Simulation summary

formula  space group  case  method  remark  result
Ba2ScPaO6  C2/m, No. 12  -  DFT (LDA)  -  volume 15 Å³/atom
Mo5N4  R-3m, No. 166  -  DFT (r2SCAN)  -  formation energy -0.5 eV/atom
MoOs4B5  P-6m2, No. 187  -  DFT (r2SCAN)  -  volume 10 Å³/atom
CsLiGa2S2Cl4  P1, No. 1  -  hybrid DFT (HSE06)  -  theoretical band gap 4.7 eV
K2Ge2O3  R-3m  -  r2SCAN+rVV10  -  density 3.58 g/cm³; energy above competing phases 60 meV/atom; cohesive energy 4.28 eV/atom
BiHgO2Cl  Pnma, No. 62  -  r2SCAN+rVV10  -  shear modulus 10 GPa; Young's modulus 29 GPa
LiAgGaAlO4  Pc  -  hybrid DFT (HSE06)  -  theoretical band gap 2.7 eV
Sr3Al2O6 (tristrontium aluminate)  R-3c, No. 167  -  hybrid DFT (HSE06)  -  volume 15 Å³/atom
YSiAsO6  P312, No. 149  -  DFT (r2SCAN)  -  density 4.97 g/cm³; energy above competing phases 85 meV/atom; cohesive energy 5.86 eV/atom
La2Bi4O9  C2, No. 5  -  DFT (r2SCAN)  -  magnetic moment 0.0 μB/atom
Y3Ta3NiOsIr4Sb6(001)  Pmm2, No. 25  spin polarization neglected  DFT (r2SCAN)  may be polar  surface energy 1.8 J/m2
Ni7Fe2S8  R-3m, No. 166  -  DFT (r2SCAN)  -  largest atomic moment 2.79 μB; magnetisation 0.00 T; size of the spin polarisation at Fermi level 83 %
cubic boron arsenide  -  -  DFT (r2SCAN)  -  electronic permittivity by r2SCAN 9.29
Ca4RuSi  P4/nmm, No. 129  -  DFT (r2SCAN)  -  density 2.52 g/cm³; cohesive energy 3.56 eV/atom
NaCaTmS3  C2/m, No. 12  -  r2SCAN+rVV10  -  volume 22 Å³/atom
Ni2PtGeO6  R3  temperature: 300  Boltzmann equation in r2SCAN+U  without scattering by spins  mean lattice thermal conductivity in r2SCAN+U at 300 K 20.4 W/(m K); lattice thermal conductivity in its worst direction at 300 K by the Boltzmann equation in r2SCAN+U 20.19 W/(m K); ratio of the best direction's lattice thermal conductivity to the worst's at 300 K by the Boltzmann equation in r2SCAN+U 1.02
Sc3Te2Se(01-15)  R-3m, No. 166  -  DFT (r2SCAN)  -  surface energy 0.7 J/m2
BaHgGeTe4  Ama2, No. 40  -  DFT (r2SCAN)  -  density 5.80 g/cm³; energy above competing phases 7 meV/atom; cohesive energy 2.92 eV/atom
MgWOF5  P4, No. 75  -  r2SCAN+U  -  formation energy -3.1 eV/atom
Co3RuB5  Cm, No. 8  -  DFT (r2SCAN)  -  formation energy 0.0 eV/atom
HgAsP  P41212  -  hybrid DFT (HSE06)  -  theoretical band gap 1.3 eV
Rb6Ba2Pd  P-3m1, No. 164  -  r2SCAN+rVV10, harmonic  -  lowest optical phonon at Γ (negative if imaginary) by r2SCAN 5 cm⁻¹; highest phonon at Γ without the LO shift by r2SCAN 90 cm⁻¹; lowest phonon among the waves that double the cell (negative if imaginary) by r2SCAN 2 cm⁻¹; most imaginary phonon (negative, or 0 if there is none) by r2SCAN 0 cm⁻¹; top of the phonon spectrum by r2SCAN 92 cm⁻¹; mean phonon frequency by r2SCAN 45 cm⁻¹
La3Os  R-3c, No. 167  -  DFT (r2SCAN)  -  formation energy -0.1 eV/atom
KZnBiSb  I4/mmm, No. 139  -  DFT (r2SCAN)  -  magnetic moment 0.0 μB/atom